DFT results

r2SCAN meta-GGA predicts that Zr2O (P-3m1) has a length of lattice vector a of 3.276 angstrom, a unit-cell parameter c of 5.195 angstrom, a crystallographic density D_x of 6.826 g/cm3, an avg. NN distance r_NN of 2.319 angstrom and a minimum distance between any two atoms of 2.319 angstrom.